Calculated properties

orthorhombic SbOCl₂ [No. 70] / the Bethe-Salpeter equation (on r²SCAN's bands) / binding energy of the lowest singlet exciton by the Bethe-Salpeter equation: 0.385 eV / height of the lowest singlet exciton above the lowest triplet: 73.6 meV / best-polarised oscillator strength of the first bright exciton: 13.9 per nm³ / total oscillator strength of the first bright exciton: 4.64 per nm³ / separation of the lowest singlet from the first that isn't dark: 33 meV / height of the first bright exciton above the lowest singlet: 33 meV
Sc2GaSi [P21/m] / phonons alone in r²SCAN, at 300 K / mean free path of electrons at 300 K in r2SCAN, with any correction for spin-orbit coupling: 6.5 nm / phonon-limited resistivity at 300 K in r2SCAN, with any correction for spin-orbit coupling: 25.82 μΩ cm
hexagonal Al₂Tc [No. 180] / phonons alone in PBEsol, at 300 K / mean free path of electrons at 300 K: 4.0 nm
rhombohedral ZnSi₂Te(011̄8) [No. 160] / r²SCAN+rVV10 (remark: may be polar) / surface energy: 0.8 J/m2
rhombohedral Ir₂NiSc₄ [No. 166] / DFT (r2SCAN) / density: 8.07 g/cm³ / energy above competing phases: -8 meV/atom / states at Fermi level: 0.51 per eV per atom
cubic IrSnTe [No. 198] / r²SCAN+rVV10 / shear modulus: 30 GPa / Young's modulus: 83 GPa
tetragonal BiSnPt₂CaLi₃ [No. 115] / DFT (r2SCAN) / density: 8.81 g/cm³ / energy above competing phases: 122 meV/atom / cohesive energy: 3.63 eV/atom / states at Fermi level: 0.29 per eV per atom
trigonal BaRe₂O₈ (barium perrhenate) [No. 157] / r²SCAN, of the electrons alone, at long wavelengths / birefringence: 0.005 / refractive index: 1.750